Simulation summary

compound	case	theory	remark	F 1s XPS peak position on a binding-energy scale zeroed at the adsorbate-free surface's vacuum level and calibrated with one measured line [eV]
dried a-SiO₂ with strained, exposed Si atoms and 1.4 free OH groups per nm²	F atom (bonded to Si of the surface; level with the adsorbate-free surface's top heavy atom) of reacted F2 (split into 2 × F (on Si)), adsorbate coverage of 0.69 per nm²	HSE06 ΔSCF on r²SCAN+rVV10 geometries	its lab check passed, but had no case like this; one small patch, and a learned potential made the glass; the surface is metastable, as it has a lower form; other products may be lower	692.26